Calculations on a 2D slab of Ge2SbScSe5 (under an in-plane biaxial strain of +3%) with DFT-PBEsol yield an avg. NN distance r_NN of 2.760 Å, a vertical distance between the top and bottom atoms of 12.60 Å, a shortest Se–neighbor distance in the first coordination shell of 2.628 Å and a longest Se bond length in the first coordination shell of 2.994 Å.
Calculations on F3OV (Pnc2, #30) (+1.5% biaxial strain in (100), no Poisson relaxation) with PBE+D3(BJ) yield an avg. NN distance r_NN of 1.778 Å, a shortest F–neighbor distance in the first coordination shell of 1.722 Å and a longest F bond length in the first coordination shell of 1.915 Å.